Compound & Symmetry & System & Method & Remark & Result \\
\hline
ordered Hf$_{0.5}$Ti$_{0.5}$N & P6$_{3}$/mmc, #194 & (11$\bar{2}$0) surface, 4.6 Å thick film & mBEEF & - & D(E) averaged from about 0.2 eV below to about 0.2 eV above E$_{F}$ 0.564 states/eV per atom \\
AlGa$_{2}$PtLa & Imm2, #44 & (100) surface, 4.3 Å thick film & r²SCAN & - & D(E) averaged from about 0.2 eV below to about 0.2 eV above E$_{F}$ 0.849 states/eV per atom \\
MoTa & I4/mmm, #139 & (110) surface, 8.0 Å thick film & GGA-PBEsol & - & D(E) averaged from about 0.2 eV below to about 0.2 eV above E$_{F}$ 1.075 states/eV per atom \\
Zn$_{6}$RuCa$_{2}$ & P$\bar{3}$m1, #164 & - & SG4 & - & D(E) averaged from about 0.2 eV below to about 0.2 eV above E$_{F}$ 0.416 states/eV per atom \\
Mo$_{2}$CrCN$_{2}$ & P$\bar{6}$m2, #187 & (11$\bar{2}$0) surface, 5.6 Å thick film & r²SCAN & - & D(E) averaged from about 0.2 eV below to about 0.2 eV above E$_{F}$ 0.532 states/eV per atom \\
AlMg$_{4}$Ca$_{5}$ & P4/mmm, #123 & - & r²SCAN & - & D(E) averaged from about 0.2 eV below to about 0.2 eV above E$_{F}$ 0.724 states/eV per atom \\
Pt$_{4}$Rh$_{4}$W & I4/mmm, #139 & (001) surface, 3.9 Å thick film & GGA-PBEsol & doubtful & D(E) averaged from about 0.2 eV below to about 0.2 eV above E$_{F}$ 1.036 states/eV per atom \\
Hf5In3 & P4/mmm & (110) surface, 6.5 Å film & HSE & - & D(E) averaged from about 0.2 eV below to about 0.2 eV above E$_{F}$ 0.828 states/eV per atom \\
Rh$_{2}$Ta & Cmmm, #65 & - & LDA & - & D(E) averaged from about 0.2 eV below to about 0.2 eV above E$_{F}$ 0.508 states/eV per atom \\
Ru$_{2}$SrGe$_{2}$ & I4/mmm, #139 & (100) surface, 8.6 Å thick film & GGA-PBEsol & - & D(E) averaged from about 0.2 eV below to about 0.2 eV above E$_{F}$ 0.604 states/eV per atom \\
AlAg$_{7}$ & I4/mmm, #139 & (100) surface, 10.1 Å thick film & LDA & doubtful & D(E) averaged from about 0.2 eV below to about 0.2 eV above E$_{F}$ 0.342 states/eV per atom \\
ordered CrTeBr$_{0.5}$I$_{0.5}$ & Pmm2, #25 & - & LDA & - & D(E) averaged from about 0.2 eV below to about 0.2 eV above E$_{F}$ 0.305 states/eV per atom; spin polarization P close to the Fermi level 75.32 %; maximum spin magnetic moment on a single atom 3.105 μ_B \\
Hf$_{6}$CN$_{5}$ & Cmmm, #65 & (010) surface, 20.4 Å thick film & TASK & - & D(E) averaged from about 0.2 eV below to about 0.2 eV above E$_{F}$ 0.230 states/eV per atom \\
CuNiMo & P$\bar{6}$m2, #187 & (11$\bar{2}$0) surface, 10.2 Å thick film & HISS & - & D(E) averaged from about 0.2 eV below to about 0.2 eV above E$_{F}$ 0.640 states/eV per atom \\
Ni$_{5}$Pd & P$\bar{3}$m1, #164 & (10$\bar{1}$0) surface, 8.8 Å thick film & HSE & doubtful: the cells may be in different spin or electronic states, so their differences needn't come from the stated change & D(E) averaged from about 0.2 eV below to about 0.2 eV above E$_{F}$ 0.321 states/eV per atom; spin polarization P close to the Fermi level -32.36 %; maximum spin magnetic moment on a single atom 1.246 μ_B \\
PtNbGe & Pnma, #62 & (001) surface, 3.7 Å thick film & r2SCAN+SOC & - & D(E) averaged from about 0.2 eV below to about 0.2 eV above E$_{F}$ 0.743 states/eV per atom \\
AuLa$_{2}$Ge & - & film with its surfaces parallel to the (110) planes, about 10 Å thick, orientation given in the ordered crystal's axes, with lutetium in place of the outermost lanthanum & HSEsol & - & D(E) averaged from about 0.2 eV below to about 0.2 eV above E$_{F}$ 0.676 states/eV per atom \\
Cu$_{3}$NiPt & Imm2, #44 & - & OFR2 & - & D(E) averaged from about 0.2 eV below to about 0.2 eV above E$_{F}$ 0.689 states/eV per atom \\
W$_{3}$Zr$_{3}$N$_{4}$ & C2, #5 & (100) surface, 3.9 Å thick film & r²SCAN & - & D(E) averaged from about 0.2 eV below to about 0.2 eV above E$_{F}$ 0.540 states/eV per atom \\
Ni$_{2}$MoTi$_{3}$ & P4/mmm, #123 & (110) surface, 8.7 Å thick film & GGA-PBEsol & - & D(E) averaged from about 0.2 eV below to about 0.2 eV above E$_{F}$ 1.283 states/eV per atom \\
CuZr$_{2}$Si$_{4}$ & Cmcm, #63 & (001) surface, 7.3 Å thick film & GGA-PBEsol & - & D(E) averaged from about 0.2 eV below to about 0.2 eV above E$_{F}$ 0.459 states/eV per atom \\
Sn$_{2}$CuAu$_{2}$Ni & Immm, #71 & (001) surface, 12.7 Å thick film & GGA-PBEsol & doubtful & D(E) averaged from about 0.2 eV below to about 0.2 eV above E$_{F}$ 0.559 states/eV per atom \\
FeZr$_{3}$ & Cmcm, #63 & (100) surface, 8.1 Å thick film & GGA-PBEsol & - & D(E) averaged from about 0.2 eV below to about 0.2 eV above E$_{F}$ 1.198 states/eV per atom; spin polarization P close to the Fermi level -8.13 %; maximum spin magnetic moment on a single atom 1.268 μ_B \\
CuAgHf$_{2}$ & P4mm, #99 & (110) surface, 14.1 Å thick film & BLYP & - & D(E) averaged from about 0.2 eV below to about 0.2 eV above E$_{F}$ 0.653 states/eV per atom \\
GaHf$_{3}$N & Cmcm, #63 & (110) surface, 9.5 Å thick film & r²SCAN & - & D(E) averaged from about 0.2 eV below to about 0.2 eV above E$_{F}$ 0.680 states/eV per atom \\
BaAuSn & - & (11-20) film, about 12 Å thick, with Pb for the outermost Sn & HSE & - & D(E) averaged from about 0.2 eV below to about 0.2 eV above E$_{F}$ 0.413 states/eV per atom \\
W2Co3Pt4 & C2/m & (100) surface, 12.1 Å film & HSEsol & - & D(E) averaged from about 0.2 eV below to about 0.2 eV above E$_{F}$ 0.276 states/eV per atom; spin polarization P close to the Fermi level -36.03 %; maximum spin magnetic moment on a single atom 2.409 μ_B \\
Ni$_{2}$PtCo$_{3}$Fe$_{4}$ & Amm2, #38 & - & r²SCAN & - & D(E) averaged from about 0.2 eV below to about 0.2 eV above E$_{F}$ 0.756 states/eV per atom; spin polarization P close to the Fermi level -67.88 %; maximum spin magnetic moment on a single atom 3.000 μ_B \\
Co$_{3}$FeGe & Cmcm, #63 & (001) surface, 5.9 Å thick film & MS-B86bl & - & D(E) averaged from about 0.2 eV below to about 0.2 eV above E$_{F}$ 0.561 states/eV per atom; spin polarization P close to the Fermi level -29.62 %; maximum spin magnetic moment on a single atom 3.043 μ_B \\
Al$_{6}$Ni & R$\bar{3}$, #148 & (11$\bar{2}$0) surface, 11.0 Å thick film & r²SCAN & - & D(E) averaged from about 0.2 eV below to about 0.2 eV above E$_{F}$ 0.363 states/eV per atom \\
In$_{2}$ScSe$_{4}$ & R$\bar{3}$m, #166 & isolated sheet, 2 layers thick & r2SCAN+D3(BJ) & - & D(E) averaged from about 0.2 eV below to about 0.2 eV above E$_{F}$ 0.520 states/eV per atom \\
Al$_{5}$Ni$_{2}$RuTi$_{2}$ & P4/mmm, #123 & (110) surface, 8.2 Å thick film & SOGGA & - & D(E) averaged from about 0.2 eV below to about 0.2 eV above E$_{F}$ 0.648 states/eV per atom \\